DFT results

Si, Al–O complex (Al_Si–O_i), in the q = -1 charge state
functional: r2SCAN
remark: such values missed their lab check; one k-point can split like atoms by about 0.3 eV; the frozen core may make Si's shifts 10 to 20% too large
initial-state Si 2p binding-energy shift from the perfect crystal (mean over 2 atoms 4.1 Å from the defect's centre): -0.19 eV
initial-state Si 2p binding-energy shift from the perfect crystal (one atom 4.2 Å from the defect's centre): -0.43 eV
initial-state Si 2p binding-energy shift from the perfect crystal (mean over 2 atoms 4.3 Å from the defect's centre): -0.33 eV